Calculated properties

RbNaTiO3 (space group C2/c); r²SCAN+rVV10; net magnetic moment: 0.00 μB per atom
ScZrCo2 (space group Fm-3m); DFT (r2SCAN); net magnetic moment: 0.30 μB per atom
Cs2SiSe3 (space group C2/m); DFT-PBE; net magnetic moment: 0.00 μB per atom
V2Pt3 (space group I4/mmm); r²SCAN+D4; net magnetic moment: 0.00 μB per atom
K2Tl3I5 (space group C2/m); r²SCAN+rVV10; net magnetic moment: 0.00 μB per atom
CaLaYO4 (space group Cmc21); DFT (r2SCAN); net magnetic moment: 0.00 μB per atom
EuScNbB6 (space group P6mm); DFT (r2SCAN); net magnetic moment: 0.00 μB per atom
thortveitite-type chromium(II) diphosphate; r²SCAN+U+rVV10; net magnetic moment: 0.00 μB per atom
cobalt fluoride (CoF2) (space group C2/m); r²SCAN+U (remark: the magnetic order is undecided); net magnetic moment: 0.60 μB per atom
Ca2WPN5 (space group Ima2); DFT (r2SCAN); net magnetic moment: 0.00 μB per atom
CeMo4O13 (space group Cmm2); DFT (r2SCAN) (remark: the magnetic order is undecided); net magnetic moment: 0.00 μB per atom
Ca2La2Sb2O (space group I4/mmm); r²SCAN+rVV10; net magnetic moment: 0.00 μB per atom
NaZnAs (space group P63/mmc); r²SCAN+rVV10; net magnetic moment: 0.00 μB per atom
Mn2RuBr7 (space group C2/m); DFT (r2SCAN); net magnetic moment: 0.00 μB per atom
MnMoO4 (space group C2/m); r²SCAN+rVV10; net magnetic moment: 0.00 μB per atom
Mn2CrO6 (space group Cm); r²SCAN+U; net magnetic moment: 0.00 μB per atom